First-principles data

Crystal, System, Theory, Remark, Result
amorphous phase of In-Ga-Zn-O with 4:1:1 cation stoichiometry, "In atom (bonded to 6 O; 3.72 Å from the defect) at interstitial H (charge -1; as H on metal; nearest metals Zn at 1.6 Å, In at 1.9 Å, Ga at 2.8 Å, In at 2.9 Å and Ga at 3.0 Å)", HSE06 on r2SCAN geometries, "such values missed their lab check, which had only other elements; a learned potential made the glass; usually not the lowest form at this charge; includes a lasting rearrangement of the glass", indium-115 quadrupolar coupling C_Q 121 MHz
amorphous phase of In-Ga-Zn-O with 5:1:3 cation stoichiometry, "In atom (bonded to 6 O; 3.84 Å from the defect) at an O vacancy with one H 3.8 Å away (charge -1; as H on metal; the missing O was bonded to 1 Ga and 2 Zn; the metals nearest to the vacant site are In at 1.6 Å, In at 1.8 Å, Zn at 1.9 Å, Zn at 3.5 Å and In at 3.6 Å)", LAK on r2SCAN geometries, "such values missed their lab check, which had only other elements; a learned potential made the glass; it may ionize in a larger cell; metals trap two of the electrons, and in HSE06 such forms are almost never as stable as charge +1", indium-115 quadrupolar coupling C_Q -203 MHz
amorphous In-Ga-Zn oxide (In:Ga:Zn = 3:2:1), "In atom (bonded to 6 O at 2.10 to 2.29 Å), defect-free, quenched sample 7", r2SCAN with semicore states, "such values missed their lab check, which had only other elements; a learned potential made the glass", indium-115 quadrupolar coupling C_Q -183 MHz
In2O3 in the amorphous state, "In atom (bonded to 5 O; 3.99 Å from the defect) at an O vacancy (charge 0; the missing O was bonded to 4 In; nearest metals In at 2.0 Å, In at 2.2 Å, In at 2.5 Å, In at 2.5 Å and In at 3.4 Å)", HSE06 on r2SCAN geometries, "such values missed their lab check, which had only other elements; a learned potential made the glass; it may ionize in a larger cell", indium-115 quadrupolar coupling C_Q -261 MHz
a-In-Ga-O (cation ratio In:Ga = 1:2), "In atom (bonded to 4 O and 1 H; to 5 O without the defect; 2.26 Å from the defect) at an O vacancy holding one H (charge +1; as H on metal; the missing O was bonded to 1 In and 3 Ga; nearest metals Ga at 1.9 Å, Ga at 1.9 Å, Ga at 2.2 Å, In at 2.3 Å and Ga at 3.4 Å)", r²SCAN, "such values missed their lab check, which had only other elements; a learned potential made the glass", indium-115 quadrupolar coupling C_Q 125 MHz; ηQ 0.88
amorphous phase of In-Ga-Zn-O with 2:1:3 cation stoichiometry, "In atom (bonded to 6 O at 2.13 to 2.41 Å), quenched sample no. 6, free of defects", LAK on r2SCAN geometries, "such values missed their lab check, which had only other elements; a learned potential made the glass", indium-115 quadrupolar coupling C_Q 206 MHz
a-In-Zn-O (cation ratio In:Zn = 5:1), "In atom (bonded to 6 O; 3.39 Å from the defect) at interstitial H (charge -1; as H on metal; nearest metals In at 1.9 Å, In at 2.0 Å, In at 2.9 Å, In at 3.1 Å and In at 3.3 Å)", r²SCAN, "such values missed their lab check, which had only other elements; a learned potential made the glass; usually not the lowest form at this charge; includes a lasting rearrangement of the glass", indium-115 quadrupolar coupling C_Q -146 MHz; ηQ 0.28
a-In-Zn-O (cation ratio In:Zn = 2:1), "In atom (bonded to 6 O at 2.07 to 2.42 Å), quenched sample no. 8, free of defects", r2SCAN with semicore states, "such values missed their lab check, which had only other elements; a learned potential made the glass", indium-115 quadrupolar coupling C_Q 178 MHz
amorphous phase of In-Ga-Zn-O with 5:1:6 cation stoichiometry, "In atom (bonded to 6 O; 3.46 Å from the defect) at interstitial H (charge -1; as H on metal; nearest metals Zn at 1.6 Å, In at 2.6 Å, Zn at 2.7 Å, Ga at 3.1 Å and Zn at 3.1 Å)", LAK on r2SCAN geometries, "such values missed their lab check, which had only other elements; a learned potential made the glass; usually not the lowest form at this charge; includes a lasting rearrangement of the glass", indium-115 quadrupolar coupling C_Q -313 MHz
amorphous phase of In-Ga-Zn-O with 1:2:1 cation stoichiometry, "In atom (bonded to 5 O; 3.01 Å from the defect) at interstitial H (charge -1; as H on metal; nearest metals Ga at 1.6 Å, Zn at 2.6 Å, Ga at 2.8 Å, Zn at 2.9 Å and In at 3.0 Å)", LAK on r2SCAN geometries, "such values missed their lab check, which had only other elements; a learned potential made the glass; usually not the lowest form at this charge; includes a lasting rearrangement of the glass", indium-115 quadrupolar coupling C_Q 439 MHz
a-In-Ga-O (cation ratio In:Ga = 3:1), "In atom (bonded to 6 O at 2.12 to 2.19 Å), quenched sample no. 6, free of defects", r2SCAN with semicore states, "such values missed their lab check, which had only other elements; a learned potential made the glass", indium-115 quadrupolar coupling C_Q 105 MHz
amorphous phase of In-Ga-Zn-O with 10:1:1 cation stoichiometry, "In atom (bonded to 5 O; to 6 O without the defect; 2.45 Å from the defect) at an O vacancy holding one H (charge +1; as H on metal; the missing O was bonded to 4 In; nearest metals In at 2.1 Å, In at 2.1 Å, In at 2.5 Å, In at 2.9 Å and Zn at 3.7 Å)", LAK on r2SCAN geometries, "such values missed their lab check, which had only other elements; a learned potential made the glass", indium-115 quadrupolar coupling C_Q 311 MHz
a-In-Zn-O (cation ratio In:Zn = 1:1), "In atom (bonded to 6 O at 2.09 to 2.48 Å), quenched sample no. 7, free of defects", LAK on r2SCAN geometries, "such values missed their lab check, which had only other elements; a learned potential made the glass", indium-115 quadrupolar coupling C_Q 251 MHz
a-In-Ga-O (cation ratio In:Ga = 2:1), "In atom (bonded to 6 O at 2.10 to 2.24 Å), quenched sample no. 3, free of defects", LAK on r2SCAN geometries, "such values missed their lab check, which had only other elements; a learned potential made the glass", indium-115 quadrupolar coupling C_Q 118 MHz
amorphous phase of In-Ga-Zn-O with 2:1:2 cation stoichiometry, "In atom (bonded to 5 O at 2.04 to 2.19 Å), quenched sample no. 7, free of defects", LAK on r2SCAN geometries, "such values missed their lab check, which had only other elements; a learned potential made the glass", indium-115 quadrupolar coupling C_Q 184 MHz
amorphous phase of In-Ga-Zn-O with 3:1:1 cation stoichiometry, "In atom (bonded to 5 O at 2.06 to 2.33 Å), quenched sample no. 5, free of defects", LAK on r2SCAN geometries, "such values missed their lab check, which had only other elements; a learned potential made the glass", indium-115 quadrupolar coupling C_Q -195 MHz